LiScS$_2$ [No. 166], -2% biaxial strain in the (0001) plane
functional: PBE
strain energy: 7.114 meV per atom
average in-plane stress (tensile positive): -3.254 GPa

SiO$_2$ [No. 5], +1.5% biaxial strain in the (001) plane
functional: PET-OMat-S+D3(BJ) (machine-learned potential)
strain energy: 2.704 meV per atom
average in-plane stress (tensile positive): 1.686 GPa

Li2IrOsO6 [R-3], -2% biaxial strain in the (0001) plane
functional: SevenNet-0 (machine-learned potential)
strain energy: 3.979 meV per atom
average in-plane stress (tensile positive): -3.109 GPa

GaHg [No. 198], +2% uniaxial strain along [001], other dimensions held
functional: PBE
remark: doubtful
strain energy: 0.526 meV per atom

In$_3$Ga$_2$P$_3$As$_2$ [No. 44], +1% biaxial strain in the (001) plane, other dimensions held
functional: PBEsol
strain energy: 2.074 meV per atom
average in-plane stress (tensile positive): 1.426 GPa

wurtzite AlP [No. 186], +2% uniaxial strain along [11-20]
functional: LDA
strain energy: 3.175 meV per atom
σ$_{uniaxial}$ (tensile > 0): 2.525 GPa

Ag$_5$PS$_4$Cl$_2$ [No. 38], +3.38% shear strain between [001] and [100]
functional: PET-MAD-S 1.6 (machine-learned potential)
strain energy: 0.859 meV per atom
shear stress σ$_s$: 0.347 GPa

La4BiSb3 [Pm-3m], -2.25% uniaxial strain along [001], other dimensions held
functional: r²SCAN
strain energy: 8.074 meV per atom
σ$_{uniaxial}$ (tensile > 0): -3.376 GPa

KLaRu$_2$O$_6$ [No. 38], +4.5% biaxial strain in the (001) plane, other dimensions held
functional: rev-vdW-DF2
strain energy: 62.33 meV per atom
average in-plane stress (tensile positive): 16.02 GPa

perovskite BaZrS3 [Pnma], +3% biaxial strain in the (100) plane
functional: r²SCAN
strain energy: 11.41 meV per atom
average in-plane stress (tensile positive): 2.426 GPa

YLuO3 [P3m1], +3.6% biaxial strain in the (0001) plane
functional: PBEsol
strain energy: 28.37 meV per atom
average in-plane stress (tensile positive): 9.336 GPa

ScTaO$_4$ [No. 4], +1% uniaxial strain along [100], other dimensions held
functional: PBE
strain energy: 0.970 meV per atom
σ$_{uniaxial}$ (tensile > 0): 3.259 GPa

Y$_6$AlC$_2$Pb [No. 123], -3% biaxial strain in the (001) plane, other dimensions held
functional: PET-OMat-S (machine-learned potential)
strain energy: 29.37 meV per atom
average in-plane stress (tensile positive): -7.190 GPa

TaSnSe4, sheet, +1% biaxial strain in its plane
functional: PET-MAD-S 1.6 (machine-learned potential)
strain energy: 2.071 meV per atom
mean in-plane 2D stress (positive = tensile): 0.783 N/m

Mg$_6$SnS$_4$Te$_3$ [No. 71], +1% biaxial strain in the (001) plane, other dimensions held
functional: PBEsol
strain energy: 1.887 meV per atom
average in-plane stress (tensile positive): 1.381 GPa

LaY$_3$O$_6$ [No. 146], -1% biaxial strain in the (0001) plane
functional: CHGNet 0.3.0 (machine-learned potential)
strain energy: 1.976 meV per atom
average in-plane stress (tensile positive): -2.065 GPa